DFT results

Within rev-vdW-DF2, VHf<sub>2</sub>SSe<sub>5</sub> [No. 8] is found to have a density of states within about 0.2 eV of the Fermi energy of 0.486 states/eV per atom, a DOS spin polarization near E<sub>F</sub> of 79.00 % and a highest spin magnetic moment among all atomic sites of 1.157 μB.
Within PET-OMat-S (machine-learned potential), RbLiCuP [P21/m] is found to have an incompressibility of 26 GPa.
SnMoSe4 [C2/m] was studied in r²SCAN+rVV10, where its enthalpy of formation equals -0.38 eV atom⁻¹.
Within rMS-RPBEl, La<sub>4</sub>Ge<sub>2</sub>SSe [No. 74] (Imma order with 62% unlike pairs) is found to have a computed E<sub>gap</sub> of 0.00 eV.
TaV<sub>3</sub>Co<sub>4</sub>Ge<sub>4</sub> [No. 6] was studied in N12, where its enthalpy of formation equals -0.54 eV atom⁻¹.
Within mBJ, Be<sub>4</sub>CdTe<sub>5</sub> [No. 119] is found to have a reciprocal of the direction-averaged inverse hole effective mass of 0.427 m₀ and an optical transition energy (median) of 5.544 eV.
Within rVV10, InN [F-43m] is found to have a computed E<sub>gap</sub> of 0.00 eV. Measurements on it find a band gap of 0.61 eV (zincblende, direct).
Within MACE-MPA-0+D3(BJ) (machine-learned potential), SrCaTi2N4 [P4mm] is found to have a C<sub>11</sub> of 111.4 GPa, a C<sub>12</sub> of 177.3 GPa, a C<sub>13</sub> of 57.53 GPa, a C<sub>33</sub> of 199.9 GPa and a C<sub>44</sub> of 39.40 GPa.